1. MgNi$_{4}$O$_{8}$ (magnesium nickel oxide) (space group R$\bar{3}$m), gap: HSE06, wavelength: 589, thickness: 500: r²SCAN+U with independent particles and HSE06's gap linear absorption coefficient at a wavelength of 589 nm 0.01 per μm, theoretical maximum solar cell efficiency for a film 500 nm thick 9.6 %, IPA optical dielectric constant 6.59